Simulation summary

Q: What does optB88-vdW give for ZrNi3Ge2Si2 (space group Pm) ([010]–[100] shear strain: +1.8%)?
A: The density of states within about 0.2 eV of the Fermi level is 0.392 states/eV per atom.

Task: estimate the PBEsol result for Y6NiGe2 (space group P-62m) (+2% biaxial strain in the (10-10) plane).
Answer: volume 24.4 Å³/atom

Q: What does r²SCAN give for ZrTiN2 (space group C2/m) (under uniaxial strain of -1.5% in the [100] direction)?
A: The computed band gap is 0.00 eV.

Task: estimate the HSE06+D3(BJ) result for C2H9N11O8 (space group C2/c) (at 1 GPa).
Answer: computed smallest direct gap 4.702 eV and hole mass (harmonic mean over directions) 3.886 m_e

Q: What does PET-OMAD-S (machine-learned potential) give for Ba4Ge (space group I4/m)?
A: The elastic constant C44 is 8.18 GPa and the Poisson's ratio (Hill average) is 0.232.

Task: estimate the r²SCAN result for Au4TeSe5 (space group I4/m) (remark: doubtful).
Answer: reflectance at 589 nm 76.98 %, extinction coefficient at 589 nm 4.913 and refractive index at 193 nm 0.788

Q: What does PBEsol+DMFT give for Ni7Pt2 (space group P-31m)?
A: The largest lasting moment of a d shell in the paramagnet is 0.372 μB, the largest instantaneous moment of a d shell is 1.044 μB and the mass enhancement of the quasiparticles is 2.202.

Q: What does AM05 give for La4InSbSe2 (space group P2/m) (remark: doubtful: it includes the strain energy of another functional's geometry)?
A: The energy of formation is -1.35 eV/atom.

Task: estimate the PBEsol result for Mg3ZnSe3Te (space group Pmm2).
Answer: bulk modulus 48 GPa

Q: What does LAK give for SnCd4S3Se2 (space group R3m)?
A: The computed band gap is 1.16 eV.

Task: estimate the r²SCAN result for Ti5Au7 (space group C2/m).
Answer: volume 16.9 Å³/atom

Task: estimate the SevenNet-l3i5 (machine-learned potential) result for Y3FeAl5 (space group P-62m) (remark: not the ground state).
Answer: volume 20.4 Å³/atom

Q: What does r2SCAN+rVV10 give for WMoS4 (space group Amm2)?
A: The energy of formation is -1.01 eV/atom.

Task: estimate the AM05 result for MgLa2SiO6 (space group R-3).
Answer: computed band gap 3.99 eV

Q: What does MACE-MPA-0 (machine-learned potential) give for MgNi2Ga (space group Pm-3m)?
A: The volume is 13.2 Å³/atom.

Task: estimate the LDA result for BaRu2Sb2 (space group I4/mmm).
Answer: density of states within about 0.2 eV of the Fermi level 0.376 states/eV per atom

Q: What does PBEsol+DMFT give for Mn3Sn2 (space group Pnma) ([100]–[010] shear strain: +5.4%)?
A: The largest lasting moment of a d shell in the paramagnet is 2.765 μB and the largest instantaneous moment of a d shell is 3.115 μB.

Q: What does r2SCAN+D3(BJ) give for tetragonal CHN (space group I4mm) (at 2 GPa)?
A: The volume is 10.7 Å³/atom.

Task: estimate the r2SCAN+SOC result for Sn4Ta4TeSe3 (space group I4mm) (-2% biaxial strain parallel to (001)).
Answer: density of states within about 0.4 eV of the Fermi level 0.476 states/eV per atom

Q: What does mBEEF give for Al2Ti2O7 (space group C2/c) (remark: doubtful)?
A: The hole mass (harmonic mean over directions) is 2.997 m_e.

Task: estimate the PET-OMat-S (machine-learned potential) result for NbV2P (space group Cmcm).
Answer: volume 14.2 Å³/atom

Q: What does r²SCAN give for Zr8FeCoZn2 (space group I4/mmm)?
A: The bulk modulus is 109 GPa.

Task: estimate the PET-OMat-S (machine-learned potential) result for Hg2MgSTe2 (space group I-4m2) (-0.5% biaxial strain parallel to (110)).
Answer: energy relative to the unstrained cell 0.170 meV/atom and mean in-plane stress, positive in tension -0.168 GPa

Q: What does MS-PBEl give for Y3TiO (space group Pm-3m)?
A: The net moment is 0.58 μB/atom.

Task: estimate the r²SCAN result for Li2TlAsI6 (space group R-3).
Answer: bulk modulus 12 GPa

Q: What does PBEsol give for CdHgZn3S5 (space group R3m)?
A: The energy of formation is -0.62 eV/atom.

Task: estimate the PET-MAD-S 1.6 (machine-learned potential) result for Al5N2PAs2 (space group Imm2).
Answer: lowest optical phonon at the zone centre (negative if imaginary) 94.28 cm⁻¹

Task: estimate the PBEsol result for CuAgSbO3 (space group Pc) (under 5 GPa pressure) (remark: doubtful).
Answer: hole mass (harmonic mean over directions) 2.631 m_e

Task: estimate the WC result for Ta7Fe6 (space group R-3m).
Answer: net moment 0.63 μB/atom

Task: estimate the r2SCAN+D3(BJ) result for Al6Se5S (space group P3m1) ((0001)-plane biaxial strain: +3%, cell clamped out of plane).
Answer: computed smallest direct gap 2.090 eV

Task: estimate the r²SCAN result for Y4Ag4Se3STe4 (space group Pm) ([001]–[010] shear strain: +3.6%).
Answer: computed band gap 1.78 eV

Q: What does PBEsol give for MgSn2As2 (space group Cmc21)?
A: The energy of formation is -0.14 eV/atom.